DFT results

[PBE+D3(BJ)] In₂B₄N₃P₃ (space group Amm2), P = 6 GPa: longest center-to-vertex distance in the In coordination polyhedron = 2.218 angstrom, ΔV/V = -12.41 %
[GGA-PBEsol] NiPt₃Si₄ (space group Pm), -1% isotropic strain within the (001) plane: longest center-to-vertex distance in the Ni coordination polyhedron = 2.840 angstrom, ε_⊥ (normal to the (001) plane) = 1.028 %